| compound | space group | system | functional | remark | result |
|---|---|---|---|---|---|
| cesium sodium indium chloride | Fm-3m | - | r2SCAN+rVV10 | - | one-dimensional r.m.s. amplitude of vibration of cesium atoms at 0 K 0.051 Å; one-dimensional r.m.s. amplitude of vibration of sodium atoms at 0 K 0.069 Å; one-dimensional r.m.s. amplitude of vibration of indium atoms at 0 K 0.040 Å; one-dimensional r.m.s. amplitude of vibration of chlorine atoms at 0 K 0.067 Å |
| C14H26CdN2O12 | P-1 | n-type carriers | r2SCAN+SOC | The electrons are so heavy that they may hop rather than move in bands, which the calculation assumes | Seebeck coefficient S at T = 600 K and doping concentration 1e+18 cm⁻³ -723 μV K⁻¹; Seebeck coefficient S at T = 600 K and doping concentration 1e+19 cm⁻³ -525 μV K⁻¹; Seebeck coefficient S at T = 600 K and doping concentration 1e+20 cm⁻³ -325 μV K⁻¹; Seebeck coefficient S at T = 600 K and doping concentration 1e+21 cm⁻³ -111 μV K⁻¹ |
| LaPdSi | I4_1md | - | DFT (r2SCAN) | - | electrical resistivity at 300 K 82 uOhm cm |
| CuGaGeTe4 | I-4 | - | r2SCAN and r2SCAN+rVV10 | signs depend on the cell's orientation | electro-optical coefficient r41 7.98 pm/V; electro-optical coefficient r63 7.70 pm/V; electro-optical coefficient r51 3.54 pm/V; electro-optical coefficient r13 2.43 pm/V |